Ba1 Ca2 Sb2 in P-3m1, no. 164
functional: GGA-PBE
remark: without LO-TO splitting
top zone-centre optical mode: 178 cm⁻¹

Au1 Cu3 Mg2 in R-3m, no. 166
functional: EAM (force field)
remark: doubtful: it relaxed to a cell whose proportions differ from the given one's by over 8%; without LO-TO splitting
top zone-centre optical mode: 258 cm⁻¹

ordered InP$_{0.5}$As$_{0.5}$ in P3m1, no. 156, +1% (0001) biaxial strain
functional: PET-OMat-S+D3(BJ) (machine-learned potential)
remark: without LO-TO splitting
top zone-centre optical mode: 315 cm⁻¹

W4Se7Te in P3m1, -3.6% biaxial strain in the (0001) plane, other dimensions held
functional: PBE+D3(BJ)
remark: without LO-TO splitting
top zone-centre optical mode: 313 cm⁻¹

K2 O6 Sb1 Ta1 in Fm-3m, no. 225
functional: MACE-MPA-0 (machine-learned potential)
remark: without LO-TO splitting
top zone-centre optical mode: 810 cm⁻¹

CsSnClI2 in Pmmm
functional: PET-OMat-S (machine-learned potential)
remark: without LO-TO splitting
top zone-centre optical mode: 106 cm⁻¹

TaWSi4 in Cmmm, -2.25% uniaxial strain along [001]
functional: r²SCAN
remark: without LO-TO splitting
top zone-centre optical mode: 414 cm⁻¹

Bi1 Ga2 In1 O6 in P-3m1, no. 164
functional: SevenNet-0+D3(BJ) (machine-learned potential)
remark: without LO-TO splitting
top zone-centre optical mode: 621 cm⁻¹